Relaxed structures from a DFT study of the reaction Cl* + SiMe3* → SiMe3Cl (ligand's removal by a reducing agent's fragment; following SiMe3Cl → SiMe3* + Cl*; the grafted Si is bonded to one Rh of the surface) on bare Rh(111)

They can include metastable forms and reference structures, such as a clean host or a free molecule. Learned potentials proposed many of the starting structures, and made any amorphous part.

A slab (C3ClH9Rh64Si, net moment 1.3 μB), relaxed in r2SCAN+rVV10 with the first 32 atoms held:
78
Lattice="10.7142 0 0 -5.3571 9.2788 0 0 0 22.5" pbc="T T F"
Rh 0 1.546 6
Rh 2.679 1.546 6
Rh 5.357 1.546 6
Rh 8.036 1.546 6
Rh -1.339 3.866 6
Rh 1.339 3.866 6
Rh 4.018 3.866 6
Rh 6.696 3.866 6
Rh -2.679 6.186 6
Rh 0 6.186 6
Rh 2.679 6.186 6
Rh 5.357 6.186 6
Rh -4.018 8.506 6
Rh -1.339 8.506 6
Rh 1.339 8.506 6
Rh 4.018 8.506 6
Rh 1.339 0.773 8.187
Rh 4.018 0.773 8.187
Rh 6.696 0.773 8.187
Rh 9.375 0.773 8.187
Rh 0 3.093 8.187
Rh 2.679 3.093 8.187
Rh 5.357 3.093 8.187
Rh 8.036 3.093 8.187
Rh -1.339 5.413 8.187
Rh 1.339 5.413 8.187
Rh 4.018 5.413 8.187
Rh 6.696 5.413 8.187
Rh -2.679 7.732 8.187
Rh 0 7.732 8.187
Rh 2.679 7.732 8.187
Rh 5.357 7.732 8.187
Rh 5.362 0.004 10.341
Rh 8.036 0.002 10.336
Rh 10.709 0.004 10.34
Rh 1.336 2.319 10.342
Rh 4.022 2.32 10.342
Rh 6.697 2.317 10.335
Rh 9.374 2.317 10.336
Rh 2.679 4.637 10.335
Rh 8.036 4.634 10.336
Rh -4.018 6.959 10.333
Rh -1.339 6.959 10.333
Rh 1.343 6.963 10.344
Rh 4.015 6.963 10.343
Rh 2.679 0.019 10.367
Rh 0.012 4.626 10.372
Rh 5.346 4.626 10.372
Rh -0.023 1.529 12.498
Rh 2.679 1.503 12.529
Rh 5.381 1.53 12.498
Rh -1.351 3.87 12.499
Rh 1.306 3.89 12.526
Rh 4.053 3.89 12.527
Rh 6.709 3.868 12.5
Rh -2.678 6.187 12.494
Rh -0.011 6.195 12.498
Rh 2.679 6.214 12.496
Rh 5.368 6.195 12.497
Rh -4.019 8.492 12.496
Rh -1.338 8.492 12.496
Rh 1.338 8.503 12.501
Rh 4.02 8.502 12.5
Rh 8.036 1.545 12.565
Cl 2.679 3.1 14.381
Si 8.056 1.479 14.917
H -0.201 1.835 15.283
H 5.609 1.873 15.313
H -1.06 3.38 15.303
H 6.493 3.403 15.331
H 1.805 8.435 15.266
H 3.573 8.428 15.264
C -1.125 2.33 15.606
C 6.543 2.35 15.627
C 2.692 8.994 15.585
H -1.15 2.298 16.702
H 6.583 2.312 16.723
H 2.693 9.02 16.682

A slab (C3ClH9Rh64Si, net moment 1.3 μB), relaxed in r2SCAN+rVV10 with the first 32 atoms held:
78
Lattice="10.7142 0 0 -5.3571 9.2788 0 0 0 22.5" pbc="T T F"
Rh 0 1.546 6
Rh 2.679 1.546 6
Rh 5.357 1.546 6
Rh 8.036 1.546 6
Rh -1.339 3.866 6
Rh 1.339 3.866 6
Rh 4.018 3.866 6
Rh 6.696 3.866 6
Rh -2.679 6.186 6
Rh 0 6.186 6
Rh 2.679 6.186 6
Rh 5.357 6.186 6
Rh -4.018 8.506 6
Rh -1.339 8.506 6
Rh 1.339 8.506 6
Rh 4.018 8.506 6
Rh 1.339 0.773 8.187
Rh 4.018 0.773 8.187
Rh 6.696 0.773 8.187
Rh 9.375 0.773 8.187
Rh 0 3.093 8.187
Rh 2.679 3.093 8.187
Rh 5.357 3.093 8.187
Rh 8.036 3.093 8.187
Rh -1.339 5.413 8.187
Rh 1.339 5.413 8.187
Rh 4.018 5.413 8.187
Rh 6.696 5.413 8.187
Rh -2.679 7.732 8.187
Rh 0 7.732 8.187
Rh 2.679 7.732 8.187
Rh 5.357 7.732 8.187
Rh -0.003 0.004 10.336
Rh 5.36 0.004 10.336
Rh 8.036 0.002 10.336
Rh 1.335 2.319 10.343
Rh 4.022 2.319 10.343
Rh 6.697 2.317 10.336
Rh 9.374 2.318 10.337
Rh 2.679 4.637 10.337
Rh 8.035 4.636 10.331
Rh -4.019 6.959 10.333
Rh -1.338 6.959 10.332
Rh 1.343 6.964 10.345
Rh 4.014 6.964 10.345
Rh 2.679 0.02 10.366
Rh 0.012 4.626 10.374
Rh 5.346 4.626 10.375
Rh -0.025 1.531 12.498
Rh 2.679 1.503 12.529
Rh 5.381 1.531 12.498
Rh -1.348 3.87 12.498
Rh 1.305 3.89 12.53
Rh 4.052 3.89 12.531
Rh 6.706 3.869 12.5
Rh -2.678 6.189 12.49
Rh -0.01 6.196 12.5
Rh 2.679 6.215 12.498
Rh 5.367 6.197 12.5
Rh -4.02 8.492 12.493
Rh -1.338 8.492 12.493
Rh 1.34 8.504 12.499
Rh 4.018 8.504 12.498
Rh 8.034 1.549 12.57
Cl 2.678 3.092 14.386
Si 8.015 1.589 14.919
H 7.088 3.905 15.247
H -0.242 1.248 15.303
H 5.566 1.153 15.28
H -1.858 3.928 15.293
H 1.123 8.919 15.315
H 4.258 8.98 15.342
C 6.505 0.694 15.611
C 9.549 0.756 15.631
C 7.972 3.352 15.587
H 6.526 0.736 16.707
H 9.519 0.805 16.726
H 7.942 3.323 16.683

A slab (C3ClH9Rh64Si, net moment 1.3 μB), relaxed in r2SCAN+rVV10 with the first 32 atoms held:
78
Lattice="10.7142 0 0 -5.3571 9.2788 0 0 0 22.5" pbc="T T F"
Rh 0 1.546 6
Rh 2.679 1.546 6
Rh 5.357 1.546 6
Rh 8.036 1.546 6
Rh -1.339 3.866 6
Rh 1.339 3.866 6
Rh 4.018 3.866 6
Rh 6.696 3.866 6
Rh -2.679 6.186 6
Rh 0 6.186 6
Rh 2.679 6.186 6
Rh 5.357 6.186 6
Rh -4.018 8.506 6
Rh -1.339 8.506 6
Rh 1.339 8.506 6
Rh 4.018 8.506 6
Rh 1.339 0.773 8.187
Rh 4.018 0.773 8.187
Rh 6.696 0.773 8.187
Rh 9.375 0.773 8.187
Rh 0 3.093 8.187
Rh 2.679 3.093 8.187
Rh 5.357 3.093 8.187
Rh 8.036 3.093 8.187
Rh -1.339 5.413 8.187
Rh 1.339 5.413 8.187
Rh 4.018 5.413 8.187
Rh 6.696 5.413 8.187
Rh -2.679 7.732 8.187
Rh 0 7.732 8.187
Rh 2.679 7.732 8.187
Rh 5.357 7.732 8.187
Rh 2.684 -0.001 10.346
Rh 8.032 -0.001 10.338
Rh 1.341 2.317 10.337
Rh 4.022 2.317 10.341
Rh 6.695 2.316 10.337
Rh 9.369 2.313 10.345
Rh 0.001 4.642 10.337
Rh 5.357 4.637 10.337
Rh -1.336 6.961 10.333
Rh 1.34 6.962 10.333
Rh 4.016 6.96 10.341
Rh 6.694 6.958 10.339
Rh 5.352 9.278 10.342
Rh 5.359 0.017 10.367
Rh 2.694 4.637 10.375
Rh 8.019 4.629 10.366
Rh 0.003 1.547 12.5
Rh 2.649 1.531 12.496
Rh 5.357 1.508 12.524
Rh 8.062 1.53 12.499
Rh -1.327 3.868 12.498
Rh 1.325 3.86 12.496
Rh 3.983 3.885 12.526
Rh 6.736 3.889 12.527
Rh -2.672 6.194 12.494
Rh -0.004 6.178 12.491
Rh 2.672 6.19 12.507
Rh 5.363 6.218 12.494
Rh -4.018 8.505 12.501
Rh -1.343 8.493 12.502
Rh 4.022 8.508 12.497
Rh 1.343 8.485 12.568
Cl 5.357 3.117 14.385
Si 1.381 8.298 14.92
H 2.853 6.245 15.101
H 7.757 1.284 15.307
H 1.145 5.828 15.315
H -1.068 7.927 15.294
H 8.99 0.017 15.364
H 4.687 0.366 15.454
C 1.901 6.588 15.53
C 7.959 0.261 15.64
C -0.317 8.633 15.666
H 2.039 6.628 16.618
H 7.891 0.249 16.735
H -0.263 8.513 16.755

A slab (C3ClH9Rh64Si, net moment 1.3 μB), relaxed in r2SCAN+rVV10 with the first 32 atoms held:
78
Lattice="10.7142 0 0 -5.3571 9.2788 0 0 0 22.5" pbc="T T F"
Rh 0 1.546 6
Rh 2.679 1.546 6
Rh 5.357 1.546 6
Rh 8.036 1.546 6
Rh -1.339 3.866 6
Rh 1.339 3.866 6
Rh 4.018 3.866 6
Rh 6.696 3.866 6
Rh -2.679 6.186 6
Rh 0 6.186 6
Rh 2.679 6.186 6
Rh 5.357 6.186 6
Rh -4.018 8.506 6
Rh -1.339 8.506 6
Rh 1.339 8.506 6
Rh 4.018 8.506 6
Rh 1.339 0.773 8.187
Rh 4.018 0.773 8.187
Rh 6.696 0.773 8.187
Rh 9.375 0.773 8.187
Rh 0 3.093 8.187
Rh 2.679 3.093 8.187
Rh 5.357 3.093 8.187
Rh 8.036 3.093 8.187
Rh -1.339 5.413 8.187
Rh 1.339 5.413 8.187
Rh 4.018 5.413 8.187
Rh 6.696 5.413 8.187
Rh -2.679 7.732 8.187
Rh 0 7.732 8.187
Rh 2.679 7.732 8.187
Rh 5.357 7.732 8.187
Rh 0.001 0.002 10.341
Rh 2.68 0.003 10.337
Rh 5.354 0.003 10.338
Rh 8.034 0.001 10.337
Rh 1.341 2.318 10.333
Rh 6.692 2.317 10.341
Rh 0.002 4.636 10.337
Rh 2.679 4.635 10.333
Rh 5.354 4.634 10.346
Rh 8.032 4.639 10.337
Rh -4.017 6.964 10.342
Rh -1.342 6.967 10.345
Rh 4.018 6.961 10.339
Rh 4.032 2.309 10.366
Rh 9.365 2.308 10.375
Rh 1.339 6.978 10.366
Rh 0.007 1.55 12.507
Rh 5.324 1.567 12.525
Rh 8.07 1.567 12.526
Rh -1.337 3.882 12.496
Rh 1.336 3.873 12.492
Rh 4.01 3.875 12.502
Rh 6.698 3.9 12.496
Rh -2.679 6.183 12.499
Rh -0.005 6.173 12.498
Rh 2.683 6.176 12.494
Rh 5.356 6.186 12.501
Rh -4.018 8.5 12.498
Rh -1.367 8.491 12.5
Rh 1.34 8.459 12.527
Rh 4.042 8.484 12.493
Rh 2.659 1.553 12.567
Cl 6.713 0.763 14.383
Si 2.463 1.598 14.917
H -0.055 1.361 15.059
H 0.447 3.039 15.331
H 3.368 3.901 15.288
H -1.446 8.859 15.302
H -3.159 8.426 15.363
C 0.717 1.995 15.518
H 4.65 2.695 15.478
C -2.432 9.196 15.638
C 3.595 2.901 15.672
H 0.665 1.821 16.601
H -2.405 9.261 16.732
H 3.447 2.923 16.759

A slab (C3ClH9Rh64Si, net moment 1.3 μB), relaxed in r2SCAN+rVV10 with the first 32 atoms held:
78
Lattice="10.7142 0 0 -5.3571 9.2788 0 0 0 25" pbc="T T F"
Rh 0 1.546 6
Rh 2.679 1.546 6
Rh 5.357 1.546 6
Rh 8.036 1.546 6
Rh -1.339 3.866 6
Rh 1.339 3.866 6
Rh 4.018 3.866 6
Rh 6.696 3.866 6
Rh -2.679 6.186 6
Rh 0 6.186 6
Rh 2.679 6.186 6
Rh 5.357 6.186 6
Rh -4.018 8.506 6
Rh -1.339 8.506 6
Rh 1.339 8.506 6
Rh 4.018 8.506 6
Rh 1.339 0.773 8.187
Rh 4.018 0.773 8.187
Rh 6.696 0.773 8.187
Rh 9.375 0.773 8.187
Rh 0 3.093 8.187
Rh 2.679 3.093 8.187
Rh 5.357 3.093 8.187
Rh 8.036 3.093 8.187
Rh -1.339 5.413 8.187
Rh 1.339 5.413 8.187
Rh 4.018 5.413 8.187
Rh 6.696 5.413 8.187
Rh -2.679 7.732 8.187
Rh 0 7.732 8.187
Rh 2.679 7.732 8.187
Rh 5.357 7.732 8.187
Rh 5.362 0.005 10.341
Rh 8.036 0.002 10.336
Rh 10.709 0.005 10.341
Rh 1.336 2.319 10.342
Rh 4.021 2.319 10.342
Rh 6.697 2.317 10.336
Rh 9.374 2.317 10.336
Rh 2.679 4.637 10.334
Rh 8.035 4.634 10.335
Rh -4.018 6.96 10.334
Rh -1.339 6.959 10.334
Rh 1.342 6.963 10.344
Rh 4.015 6.963 10.344
Rh 2.678 0.019 10.367
Rh 0.012 4.627 10.371
Rh 5.345 4.627 10.371
Rh -0.024 1.529 12.499
Rh 2.679 1.503 12.529
Rh 5.382 1.529 12.499
Rh -1.351 3.869 12.498
Rh 1.305 3.89 12.526
Rh 4.053 3.89 12.526
Rh 6.708 3.869 12.498
Rh -2.679 6.187 12.494
Rh -0.011 6.195 12.498
Rh 2.679 6.214 12.494
Rh 5.368 6.196 12.498
Rh -4.019 8.491 12.497
Rh -1.338 8.491 12.496
Rh 1.337 8.502 12.501
Rh 4.02 8.502 12.501
Rh 8.036 1.546 12.566
Cl 2.679 3.1 14.38
Si 8.042 1.492 14.918
H -0.217 1.855 15.288
H 5.594 1.884 15.3
H -1.081 3.397 15.319
H 6.475 3.416 15.318
H 3.555 8.44 15.272
H 1.787 8.45 15.275
C -1.142 2.344 15.614
C 6.525 2.364 15.619
C 2.675 9.01 15.591
H -1.168 2.303 16.71
H 6.557 2.33 16.715
H 2.677 9.041 16.687
